First-principles data

When the P31c silicon nitride (101̄0)/Pm3̄m strontium titanate (110) heterojunction is calculated with r2SCAN+rVV10 with HSE06 band edges, the hole barrier from Si₃N₄ into SrTiO₃ is 1.92 eV and the electron barrier from SrTiO₃ into Si₃N₄ is 4.73 eV.